Calculated properties

| crystal | case | functional | remark | result |
|---|---|---|---|---|
| hydrogen interstitial defect in amorphous In-Ga-Zn oxide of metal composition In:Ga:Zn = 3:2:1 | mean of the values at the individual sites | DFT-HSE06 | a learned potential made the glass; not checked against measurements; only 14 of 32 sites gave a value; in r2SCAN it would probably ionise first at some sites; a larger cell would probably lower r2SCAN's barrier at some sites | lowest single-hop barrier (charge -1, from H on metal to a hydroxyl) 0.93 eV |
| hydrogen interstitial defect in amorphous In-Ga-Zn oxide of metal composition In:Ga:Zn = 2:1:2 | mean of the values at the individual sites | DD-PBE0 | a learned potential made the glass; not checked against measurements; only 4 of 28 sites gave a value; in r2SCAN it would probably ionise first at some sites; a larger cell would probably lower r2SCAN's barrier at most sites | lowest single-hop barrier (charge -1, from H on metal to a hydroxyl) 1.62 eV |
| H interstitial in amorphous In-Zn-O (In:Zn = 1:1) | mean over 3 sites with 3 Zn around the hydroxyl's O | DFT-HSE06 | a learned potential made the glass; not checked against measurements | lowest single-hop barrier (charge +1, the proton moves to another O) 0.81 eV |
| an interstitial H2 molecule in amorphous In-Ga oxide (In:Ga = 1:2) | mean over sites beside voids | DFT-r2SCAN | a learned potential made the glass; not checked against measurements | lowest single-hop barrier (charge 0, from H2 to one H on metal and a hydroxyl) 0.69 eV; lowest single-hop barrier (charge 0, H2 moves to another place) 1.04 eV |